Simulation summary

EuRhGe<sub>3</sub> [I4mm], (001) surface plane, Eu-terminated, with Ge beneath
functional: DFT-r2SCAN
WF: 2.60 eV

Sc<sub>5</sub>Ga<sub>3</sub> [P6<sub>3</sub>/mcm], (11-22) surface plane, Ga-terminated, with 2 Sc beneath
functional: DFT-r2SCAN
WF: 3.36 eV

YAuSn [P63mc], (0001) surface, ending in Y over Au
functional: DFT-r2SCAN
WF: 2.24 eV

simple cubic Sb, (100) surface plane, Sb-terminated, with Sb beneath
functional: r²SCAN+rVV10
WF: 4.26 eV
lab value: Sb (R-3m): work function = 4.7 eV (single crystal, (100) face)

Sc3IrGa2 [P4/mmm], (100) surface, ending in IrGa2 over 3 Sc
functional: DFT-r2SCAN
WF: 4.38 eV

V5SiB2 [I4/mcm], (110) surface, ending in B over V4B2
functional: DFT-r2SCAN
WF: 4.80 eV

Co<sub>6</sub>Al<sub>5</sub>Si [Cmmm], (021) surface plane, Al-terminated, with Co and Al beneath
functional: DFT-r2SCAN
WF: 4.36 eV

Ti<sub>6</sub>Ru<sub>7</sub>Al<sub>16</sub> [Fm-3m], (100) surface plane, terminated by 4 Al, with 4 Al and Ti beneath
functional: DFT-r2SCAN
WF: 3.82 eV